PBEsol predicts that grain boundary diffusion of Mg along the Σ5 (210)[001] symmetric tilt grain boundary in fcc Ir (remark: the same calculation in r2SCAN missed its lab check) has a segregation energy from its most stable site in bulk Ir (negative if bound) of -0.60 eV.